Simulation summary

Within r2SCAN meta-GGA, Au hopping between interstitial positions in Ti₅Si₃ (pentatitanium trisilicide) (P6₃/mcm, hexagonal) is found to have a magnetic moment of Au at the transition state of 0.0 Bohr magnetons, a relaxation volume ΔV_rel at the transition state of 21.5 Å^3, a shortest Au-Ti interatomic distance at the saddle point of 2.42 Å and a shortest Au-Si interatomic distance at the saddle point of 2.79 Å.

Au_Ti in Ti₂N (dititanium nitride) (P4₂/mnm, tetragonal) was studied in r2SCAN meta-GGA, where its Au site moment, m(Au) equals 0.0 Bohr magnetons, its relaxation volume equals 5.4 Å^3, its shortest Au-N interatomic distance equals 2.23 Å and its shortest Au-Ti interatomic distance equals 2.67 Å.

Within DFT (PBEsol), the solute element Au at the (111)-oriented free surface of Ni (nickel) (Fm3̄m, cubic) (Au dopant occupying a surface Ni lattice site at the step foot, one dopant per 7.3 Å step length, non-reconstructed (332) vicinal slab, 11.3 Å terraces, close-packed B-step with a triangular microfacet) is found to have an Au site moment, m(Au) of 0.0 Bohr magnetons.